[MACE-MPA-0 (machine-learned potential)] MgCdS2 in P-4m2: arithmetic mean of the Voigt and Reuss shear moduli = 16.37 GPa, Young's modulus (Voigt–Reuss–Hill average) = 44.54 GPa, elastic stiffness constant C11 = 81.76 GPa, elastic stiffness constant C12 = 29.79 GPa, elastic stiffness constant C13 = 47.73 GPa, elastic stiffness constant C33 = 65.22 GPa
[MACE-MPA-0 (machine-learned potential)] LiVPt2 in No. 123: arithmetic mean of the Voigt and Reuss shear moduli = 64.74 GPa, Young's modulus (Voigt–Reuss–Hill average) = 166.9 GPa, elastic stiffness constant C11 = 263.1 GPa, elastic stiffness constant C12 = 71.99 GPa, elastic stiffness constant C13 = 100.4 GPa, elastic stiffness constant C33 = 148.1 GPa
[SevenNet-l3i5 (machine-learned potential)] CsRbK2Ca4P4 in I4mm: arithmetic mean of the Voigt and Reuss shear moduli = 8.73 GPa, Young's modulus (Voigt–Reuss–Hill average) = 23.01 GPa, elastic stiffness constant C11 = 41.73 GPa, elastic stiffness constant C12 = 8.36 GPa, elastic stiffness constant C13 = 14.67 GPa, elastic stiffness constant C33 = 30.82 GPa
[MACE-MPA-0 (machine-learned potential)] strontium trisulfide (SrS3) in No. 113: arithmetic mean of the Voigt and Reuss shear moduli = 7.84 GPa, Young's modulus (Voigt–Reuss–Hill average) = 21.68 GPa, elastic stiffness constant C11 = 49.90 GPa, elastic stiffness constant C12 = 46.50 GPa, elastic stiffness constant C13 = 14.04 GPa, elastic stiffness constant C33 = 40.82 GPa
[EAM (force field)] FePtPdCo in No. 119: arithmetic mean of the Voigt and Reuss shear moduli = 58.90 GPa, Young's modulus (Voigt–Reuss–Hill average) = 161.7 GPa, elastic stiffness constant C11 = 279.6 GPa, elastic stiffness constant C12 = 183.2 GPa, elastic stiffness constant C13 = 194.2 GPa, elastic stiffness constant C33 = 217.4 GPa
[MACE-MPA-0 (machine-learned potential)] TaCu2 in No. 69: arithmetic mean of the Voigt and Reuss shear moduli = 56.55 GPa, Young's modulus (Voigt–Reuss–Hill average) = 150.9 GPa, highest Gamma-point phonon wavenumber of the calculated cell = 195.2 cm^-1, νH = 0.334, longitudinal sound velocity vl (polycrystalline) = 4.324 km/s, polycrystalline shear wave velocity = 2.159 km/s
[MACE-MPA-0 (machine-learned potential)] VMo5Si2 in No. 115: arithmetic mean of the Voigt and Reuss shear moduli = 119.7 GPa, Young's modulus (Voigt–Reuss–Hill average) = 311.6 GPa, elastic stiffness constant C11 = 464.9 GPa, elastic stiffness constant C12 = 173.1 GPa, elastic stiffness constant C13 = 161.8 GPa, elastic stiffness constant C33 = 438.3 GPa
[SevenNet-0 (machine-learned potential)] YCu2BiO2Se2 in Cmm2, Cmm2 order: arithmetic mean of the Voigt and Reuss shear moduli = 24.67 GPa, Young's modulus (Voigt–Reuss–Hill average) = 66.69 GPa, highest Gamma-point phonon wavenumber of the calculated cell = 494.2 cm^-1, energy relative to the P4mm ordering = 2.403 meV per atom, νH = 0.351, longitudinal sound velocity vl (polycrystalline) = 3.802 km/s
[PET-OMat-S (machine-learned potential)] InAl3N3As in No. 8: arithmetic mean of the Voigt and Reuss shear moduli = 27.85 GPa, Young's modulus (Voigt–Reuss–Hill average) = 72.56 GPa, νH = 0.302, longitudinal sound velocity vl (polycrystalline) = 5.069 km/s, polycrystalline shear wave velocity = 2.697 km/s, Debye temperature from elastic constants = 349.3 K
[PET-MAD-S 1.6 (machine-learned potential)] strontium stannate (SrSnO3) in No. 148: arithmetic mean of the Voigt and Reuss shear moduli = 52.09 GPa, Young's modulus (Voigt–Reuss–Hill average) = 137.0 GPa, elastic stiffness constant C11 = 220.9 GPa, elastic stiffness constant C12 = 116.5 GPa, elastic stiffness constant C13 = 71.25 GPa, elastic stiffness constant C33 = 173.9 GPa
[MACE-MPA-0 (machine-learned potential)] Sr2PtAl in R3m: arithmetic mean of the Voigt and Reuss shear moduli = 9.26 GPa, Young's modulus (Voigt–Reuss–Hill average) = 24.57 GPa, elastic stiffness constant C11 = 46.79 GPa, elastic stiffness constant C12 = 27.24 GPa, elastic stiffness constant C13 = 11.92 GPa, elastic stiffness constant C33 = 29.49 GPa
[PET-OMat-S (machine-learned potential)] Rh4AuMg3 in P4/mmm: arithmetic mean of the Voigt and Reuss shear moduli = 53.91 GPa, Young's modulus (Voigt–Reuss–Hill average) = 142.3 GPa, elastic stiffness constant C11 = 231.3 GPa, elastic stiffness constant C12 = 42.59 GPa, elastic stiffness constant C13 = 118.0 GPa, elastic stiffness constant C33 = 162.7 GPa
[MACE-MPA-0 (machine-learned potential)] CoPtPd6Si8 in No. 6: arithmetic mean of the Voigt and Reuss shear moduli = 64.37 GPa, Young's modulus (Voigt–Reuss–Hill average) = 169.9 GPa, νH = 0.320, longitudinal sound velocity vl (polycrystalline) = 5.492 km/s, polycrystalline shear wave velocity = 2.826 km/s, Debye temperature from elastic constants = 387.4 K
[PET-OMat-S (machine-learned potential)] Ti2Si3 in No. 116: arithmetic mean of the Voigt and Reuss shear moduli = 39.89 GPa, Young's modulus (Voigt–Reuss–Hill average) = 106.8 GPa, elastic stiffness constant C11 = 156.3 GPa, elastic stiffness constant C12 = 118.2 GPa, elastic stiffness constant C13 = 66.77 GPa, elastic stiffness constant C33 = 177.0 GPa
[PET-MAD-S 1.6 (machine-learned potential)] InAl3N2P2 in No. 156: arithmetic mean of the Voigt and Reuss shear moduli = 56.44 GPa, Young's modulus (Voigt–Reuss–Hill average) = 144.3 GPa, elastic stiffness constant C11 = 174.5 GPa, elastic stiffness constant C12 = 66.61 GPa, elastic stiffness constant C13 = 67.49 GPa, elastic stiffness constant C33 = 233.9 GPa
[Stillinger-Weber (force field)] HgZn3Se3Te in R3m: arithmetic mean of the Voigt and Reuss shear moduli = 25.69 GPa, Young's modulus (Voigt–Reuss–Hill average) = 68.19 GPa, elastic stiffness constant C11 = 117.4 GPa, elastic stiffness constant C12 = 54.69 GPa, elastic stiffness constant C13 = 41.05 GPa, elastic stiffness constant C33 = 91.21 GPa